First-principles data

Formula, Symmetry, System, Method, Remark, Result
hydroxylated (0001) surface of wurtzite ZnO with 5.6 bridging OH groups per nm², -, "Si atom (bonded to 3 H and Si) of intact adsorbed Si2H6, at a coverage of 0.92/nm²", PBEsol ΔSCF on r²SCAN+rVV10 geometries, "its lab check passed, but had no case like this; the slab has an unscreened polarization field; the slab's own field lowers the top's lines by roughly 0.2 eV against the substrate's; at best metastable, as a reacted form is lower; a bond of the surface opens", "E_B(Si 2p3/2) (adsorbate-free surface E_vac = 0, calibrated to one experimental line) 103.25 eV"
Al, Fm-3m, "interstitial O-O pair, 108-site cell, pair separation 3.35 Å, no common host neighbours, 4 Al neighbours per O", PBEsol on rescaled r²SCAN geometries, not checked against measurements; may not be converged with the k-mesh, E_b (positive if bound) 0.028 eV
amorphous In-Ga-Zn oxide (In:Ga:Zn = 3:2:1), -, "Ga atom (bonded to 4 O at 1.82 to 1.87 Å) (the lower in coupling of 2 such), defect-free, quenched sample 6", HSE06 on r²SCAN geometries, "such values missed their lab check; a learned potential made the glass; the sign means little, as η is near 1", C_Q(⁷¹Ga) 10.7 MHz
reaction Mo(C6H6)2* → Mo(cyclo[CCHCHCHCHCH])(C6H6)* + H* on Si-terminated tetragonal MoSi2(112) precovered with 1.2 C6H6 per nm², -, slab cell with a surface area of 1.65 nm², rev-vdW-DF2, this method missed its lab check on clean surfaces' barriers, saddle-point energy with respect to the gaseous reactant 0.13 eV
polar orthorhombic HfO2 (space group 29) with cation-site Mg at 6.25% and compensating O vacancies on 3.12% of the O sublattice, -, "(111)-oriented film at -2% biaxial strain, single Hf30Mg2O62 special quasirandom structure, lowest unconstrained polarization-switching path found for 32 formula units", PBEsol, not checked against measurements, "energy barrier to polarisation reversal, ΔE_b 17.3 meV per formula unit"
an As vacancy near the interface of pseudomorphic In0.5Ga0.5P on GaAs(001), -, "2.1 Å into the GaAs from interface 1, at a site bonded to 4 Ga", HSE06, one site in one model; the defect moves or rebonds away from this site; includes a wider rearrangement of the stack; not converged with the cell's size; this method missed its lab check, effective Hubbard correlation energy U of the defect at charge -2 -0.49 eV
gaseous ZnCpCl, -, name: chloro(cyclopentadienyl)zinc, binary-encounter-Bethe (BEB) theory on G0W0 levels//ωB97X-D3(BJ), not checked against measurements, E(σ_max) for electron-impact ionization 77 eV
In-Zn-O in the amorphous phase (In:Zn at. ratio 1:5), -, "O atom (bonded to 2 In and 2 Zn; 2.99 Å from the defect) at interstitial H (charge -1; as H on metal; nearest metals In at 1.8 Å, Zn at 2.7 Å, In at 2.8 Å, Zn at 2.9 Å and Zn at 2.9 Å)", LAK on r²SCAN geometries, such values missed their lab check; a learned potential made the glass; usually not the lowest form at this charge; includes a lasting rearrangement of the glass, C_Q (e²qQ/h) of ¹⁷O 2.22 MHz
rocksalt TaC, -, Pd substituting for Ta (PdTa), PBEsol, not checked against measurements, V_rel 1.0 Å3; slope of the defect formation energy versus biaxial strain in the (001) plane (tensile positive) -37 meV/%; strain derivative of the defect formation energy under uniaxial tension along [100] -16 meV/%
In-Ga-O in the amorphous phase (In:Ga at. ratio 2:1), -, "O atom (bonded to 2 In and 1 Ga; 3.23 Å from the defect) at an O vacancy (charge +2; the missing O was bonded to 4 In; nearest metals In at 2.2 Å, In at 2.4 Å, In at 2.6 Å, In at 2.7 Å and In at 3.5 Å)", r2SCAN, such values missed their lab check; a learned potential made the glass, C_Q (e²qQ/h) of ¹⁷O 3.65 MHz; quadrupolar asymmetry 0.86
3C-SiC, -, "Mn_i diffusion, path: the lowest for long-range travel, charge +1", r2SCAN, a change of spin could lower the barrier; not checked against measurements, "activation energy for migration under hydrostatic strain, volume change -1.5% 2.587 eV; activation energy for migration under hydrostatic strain, volume change +1.5% 2.260 eV; diffusion barrier with -2% equibiaxial strain applied in the (001) plane (most favourable orientation) 2.646 eV; diffusion barrier with +2% equibiaxial strain applied in the (001) plane (most favourable orientation) 2.083 eV; minimum hopping barrier among orientations at ε = -1% under uniaxial stress σ ∥ [110] 2.386 eV; minimum hopping barrier among orientations at ε = +1% under uniaxial stress σ ∥ [110] 2.221 eV"
monoclinic ZrO2, -, "Ru substituting for Zr (RuZr), charge 0, spin 1, about C1 symmetry, nucleus: Zr with 7 O at 2.06 to 2.30 Å, 3.34 Å from the atom with the most spin", r²SCAN on HSE06 geometries, hardly checked against measurements for such a metal; the isotropic part lacks core polarization; in a test radical the isotropic part was over 25% off the all-electron value, ⁹¹Zr dipolar hyperfine term T (A∥ = a_iso + 2T) -0.74 MHz
vapor-phase ligand metathesis of Zr(C2H5)F3 with Zn(C2H5)2 giving Zr(C2H5)2F2 and Zn(C2H5)F, -, -, ωB97X-D3(BJ), -, entropy of reaction at 298 K and 1 bar -0.1 J/(mol K); ΔZPE_rxn -2.5 kJ/mol
SiO2 on the polar faces of 4H-SiC, -, C atom (bonded to 3 Si at 1.79 to 1.80 Å; 2.4 Å from the defect's centre; 1.0 Å into the 4H-SiC from the interface at the Si face (0001) of 4H-SiC) at a Si vacancy with added 2 H (charge -1; spin moment 1 μB; 3.4 Å into the 4H-SiC from the interface at the Si face (0001) of 4H-SiC) in a stack, PBEsol ΔSCF on HSE06 geometries, atoms' shifts narrowly missed their lab check; one small model of the interface; the mean of any spin-split line, C 1s CLS vs. the mean BE inside defect-free 4H-SiC -1.74 eV
zinc-blende GaAs, F-43m, "As on Ga's site next to B on Ga's site, charge 0, Cs symmetry, local vibrational mode: the highest of 3", r2SCAN, -, fraction of the mode's kinetic energy localized on the defect's B atom 0.93; fraction of the mode's kinetic energy on one As atom 2.12 Å from the defect B atom 0.04; angle between ⟨110⟩ and the displacement of the defect B atom 13 deg
added Bi atom in a-Ni50Zr50, -, "relaxed from the largest voids, site-averaged", r2SCAN, this method missed its lab check; a learned potential made the glass; single hops understate the barrier to diffusion, E_m of the easiest single hop 1.22 eV